First-principles data

## bare ruthenium (0001) substrate, band of the rock of CH3 bonded to three Ru (6 modes per cell) at the reacting site after the step AlMe2* → AlMe* + Me* (earlier: AlMe3 monomer dissociates at its bond to Me), 1.0 nm² per periodic cell
rev-vdW-DF2 results
remark: not checked against measurements; one Me had left the Al atom beforehand, which the equation doesn't show; the product may have lower forms
infrared band strength per cell for out-of-plane polarisation: 0.0 km/mol

## amorphous InGaZnO4 with 6.9 OH/nm², band of the symmetric Si-O stretch of O bonded to Ga and Si (mixed with the bend of OH bonded to Ga and In; Ga-O stretch of O bonded to Ga and Si; one mode per cell) at the reacting site after the step O-H* + O-SiH3* → (O)2SiH2* + H2 (earlier: SiH3(NiPr2) binds at O-H and loses NiPr2 as HNiPr2), 1.2 nm² per periodic cell
PBEsol results
remark: not checked against measurements; one small patch, and a learned potential made the glass; the product may have lower forms; rough, from few k-points
infrared band strength per cell, summed over the two in-plane axes: 280 km/mol

## Si(100)-(2×1), with one H on each dimer atom, band of the bend of CH bonded to two C (the 9th highest in wavenumber of 9 such; one mode per cell) at the reacting site after the step Si-H* + SiPh(OMe)3 → Si-SiPh(OMe)2* + MeOH, 1.2 nm² cell
rev-vdW-DF2 results
remark: not checked against measurements; the product may have lower forms
infrared band strength per cell for out-of-plane polarisation: 22 km/mol

## (101)-oriented alpha-cristobalite SiO2 with 4.9 Q3 Si-OH surface sites per nm², band of the O-H stretch of hydrogen-bonded OH bonded to Si (one mode per cell) at the reacting site after the step Hf-O-H* + SiMe3(NMe2) → Hf-O-SiMe3* + HNMe2 (earlier: HfCl4 binds at O-H and loses Cl as HCl, then H2O replaces the grafted group's Cl with OH, releasing HCl (three times)), 1.6 nm² per periodic cell
rev-vdW-DF2 results
remark: not checked against measurements; another conformer than in r2SCAN+rVV10; the product may have lower forms
infrared band strength per cell for out-of-plane polarisation: 180 km/mol

## (0001) face of beta-Si3N4 carrying 6.0 NH2 sites and 6.0 NH sites per nm², band of the N-H stretch of weakly hydrogen-bonded NH bonded to two Si (2 modes per cell) at the reacting site before the step N-H* + B2H6 → N-B2H5* + H2, 1.5 nm² per periodic cell
PBEsol results
remark: not checked against measurements
infrared band strength per cell for out-of-plane polarisation: 37 km/mol

## hydroxylated monoclinic HfO2(-111), with 2.3 terminal OH and 2.3 bridging OH per nm², band of the antisymmetric Hf-O stretch of O bonded to four Hf (one mode per cell) at the reacting site before the step (O)2HfCl2* + H2O → (O)2HfCl(OH)* + HCl (earlier: HfCl4 binds at O-H and loses Cl as HCl, then the grafted group loses Cl as HCl to another O-H), 1.3 nm² cell
r²SCAN+rVV10 results
remark: not checked against measurements; less sure, as it couples to atoms that were held
infrared band strength per cell for out-of-plane polarisation: 15 km/mol

## bare Mo(110), band of the umbrella of CH3 bonded to C (one mode per cell) at the reacting site after the step Pt(MeCp)Me3 → Pt(MeCp)Me2* + Me*, 1.1 nm² cell
PBEsol results
remark: not checked against measurements; other bonds also changed, which the equation doesn't show; the product may have lower forms
infrared band strength per cell for out-of-plane polarisation: 1.4 km/mol

## Ge(100)-(2×1):H,OH (one of each per dimer, OH at the same end of every dimer in a row), band of the rock of CH3 bonded to N (the lower in wavenumber of 2 such; 3 modes per cell) at the reacting site after the step O-H* + Hf(NEtMe)4 → O-Hf(NEtMe)3* + HNEtMe, 1.3 nm² per periodic cell
r²SCAN+rVV10 results
remark: not checked against measurements; the product may have lower forms
infrared band strength per cell for out-of-plane polarisation: 0.3 km/mol

## AlN(10-10) surface with each top-layer Al capped by one NH2 and each top-layer N by one H, band of the rock of NH2 bonded to Al (mixed with the wag of NH2 bonded to Al; the higher in wavenumber of 2 such; one mode per cell) at the reacting site after the step N-H* + HfCl4 → N-HfCl3* + HCl, 0.9 nm² per periodic cell
r²SCAN+rVV10 results
remark: not checked against measurements; noisy force constants; the product may have lower forms
infrared band strength per cell for out-of-plane polarisation: 0.5 km/mol

## surface-hydroxylated α-Al2O3(0001) with bridge-bonded OH at an areal density of 15.3 nm⁻², band of the antisymmetric Al-C stretch of CH3 bonded to Al (the lower in wavenumber of 2 such; 2 modes per cell) at the reacting site after the step O-SiMe3* + Al2Me6 → O-Al2Me5* + SiMe4 (earlier: SiMe3(NMe2) binds at O-H and loses NMe2 as HNMe2), 1.4 nm² per periodic cell
PBEsol results
remark: not checked against measurements; the product may have lower forms; less sure, as it couples to atoms that were held; rough, from few k-points
infrared band strength per cell, summed over the two in-plane axes: 310 km/mol